r²SCAN+rVV10 run on cristobalite-like germanium(IV) selenide (#122), Sb_Ge defect finished: nearest-neighbour distance d_NN of Sb (neighbour: Se), charge 0 = 2.59 Å, distance of the Sb atom from the lattice site, charge 0 = 0.34 Å, nearest-neighbour distance d_NN of Sb (neighbour: Se), charge -1 = 2.64 Å, distance of the Sb atom from the lattice site, charge -1 = 0.57 Å